Simulation summary

According to MACE-MPA-0 (machine-learned potential), In2SnBi2 (space group C2/m, No. 12) (remark: doubtful) has a formation energy from the elements of 0.02 eV atom⁻¹.

At the HSE06 level, BaAu2SiSe4 (space group I222) shows a formation energy from the elements of -0.86 eV atom⁻¹.

According to r2SCAN+rVV10, MgGa2Te4 (space group R-3m, No. 166) (remark: doubtful: it includes the strain energy of another functional's geometry) has a formation energy from the elements of -0.54 eV atom⁻¹.

At the r2SCAN level, Rh2CoAl3 (space group P4/mmm, No. 123) shows a formation energy from the elements of -0.96 eV atom⁻¹.